With PBEsol, we obtain for AlB$_{2}$In$_{2}$P$_{5}$ (#160) a volume of 18.6 Å³ per atom.
With LDA, we obtain for PbFCl-type CaClF a theoretical smallest direct gap of 5.372 eV.